Simulation summary

Formula	Theory	Remark	Energy of the substitutional H above the most stable state of H there [eV]	Energy of the interstitial H above the most stable state of H there [eV]
H diffusion along the Σ7 (0001) twist grain boundary in hcp Ru	PBEsol	the same calculation in r2SCAN missed its lab check	1.82	0.00
H diffusion within the Σ5 symmetric tilt grain boundary with (310) boundary plane and [001] tilt axis in fcc Cu	r2SCAN	this method missed its lab check	0.56	0.00